Calculated properties

Crystal	Space group	Theory	Remark	Ca3SeC3–Ca3TeC3 mixing energy (P-6m2 endmembers as reference) [meV atom⁻¹]
Ca9Te2SeC9	No. 189	HSE06	doubtful: it includes the strain energy of another functional's geometry	2.586